First-principles data

At the isotropic Eliashberg theory in r²SCAN level, TiMo2C2 (Cmcm) shows a superconducting temperature by isotropic Eliashberg theory of 18.6 K.
At the isotropic Eliashberg theory in r²SCAN level, Nb6GaGe (Pm-3) shows a superconducting temperature by isotropic Eliashberg theory of 28.9 K.
At the isotropic Eliashberg theory in PBEsol level, Nb4C3O2 (R-3m) shows a superconducting temperature by isotropic Eliashberg theory of 15.6 K.
At the isotropic Eliashberg theory in r²SCAN level, ordered Hf0.5Ti0.5N (R-3m) shows a superconducting temperature by isotropic Eliashberg theory of 10.5 K.
At the Eliashberg theory (on r²SCAN's linear response, with PBEsol's spin-orbit correction) level, TiTa3 (Pm-3n) (spin-orbit: if heavy) shows a superconducting temperature by isotropic Eliashberg theory of 4.2 K, a superconducting temperature by anisotropic Eliashberg theory in r2SCAN, with any correction for spin-orbit coupling of 4.6 K, an electron-phonon coupling λ of 0.76, a logarithmic mean energy of the phonons that couple in r2SCAN, with any correction for spin-orbit coupling of 11.7 meV, a Sommerfeld coefficient γ in r2SCAN, with any correction for spin-orbit coupling of 18.90 mJ/(mol K²) and a London penetration depth without defects in r2SCAN, with any correction for spin-orbit coupling of 86 nm.
According to isotropic Eliashberg theory in r²SCAN, Ti2Nb2Zn (I4/mmm) (spin-orbit: if heavy) has a superconducting temperature by isotropic Eliashberg theory of 6.4 K.
At the Eliashberg theory (on r²SCAN's linear response, with PBEsol's spin-orbit correction) level, PdBi3 (Im-3) (spin-orbit: if heavy) shows a superconducting temperature by isotropic Eliashberg theory of 2.5 K, a superconducting temperature by anisotropic Eliashberg theory in r2SCAN, with any correction for spin-orbit coupling of 2.7 K, an electron-phonon coupling λ of 0.78, a logarithmic mean energy of the phonons that couple in r2SCAN, with any correction for spin-orbit coupling of 6.5 meV, a Sommerfeld coefficient γ in r2SCAN, with any correction for spin-orbit coupling of 12.48 mJ/(mol K²) and a London penetration depth without defects in r2SCAN, with any correction for spin-orbit coupling of 119 nm.
At the isotropic Eliashberg theory in r²SCAN level, LaRh3B2 (P6/mmm) (spin-orbit: if heavy) shows a superconducting temperature by isotropic Eliashberg theory of 6.1 K. Experiment gives it a superconducting temperature of 2.82 K (CaCu5 type).
At the isotropic Eliashberg theory in r²SCAN level, NaNb2CO2 (P6_3/mmc) (spin-orbit: if heavy) shows a superconducting temperature by isotropic Eliashberg theory of 7.2 K.
At the Eliashberg theory (on r²SCAN's linear response, with PBEsol's spin-orbit correction) level, TaW5 (Cmmm) (spin-orbit: if heavy) shows a superconducting temperature by isotropic Eliashberg theory of 0.0 K, a superconducting temperature by anisotropic Eliashberg theory in r2SCAN, with any correction for spin-orbit coupling of 0.0 K, an electron-phonon coupling λ of 0.19, a logarithmic mean energy of the phonons that couple in r2SCAN, with any correction for spin-orbit coupling of 18.5 meV, a Sommerfeld coefficient γ in r2SCAN, with any correction for spin-orbit coupling of 5.90 mJ/(mol K²) and a product of λ and the phonons' mean square energy in r2SCAN, with any correction for spin-orbit coupling of 77 meV².
According to isotropic Eliashberg theory in r²SCAN, PSe2 (P-3m1) (spin-orbit: if heavy) has a superconducting temperature by isotropic Eliashberg theory of 2.5 K.
According to isotropic Eliashberg theory in r²SCAN, CaMo6S8 (R-3) has a superconducting temperature by isotropic Eliashberg theory of 23.7 K. Measurements on it find a superconducting temperature of 8 K (Chevrel phase).